First-principles data

NbMoN2 (Pnnm) by DFT-PBEsol => E_form -0.91 eV per atom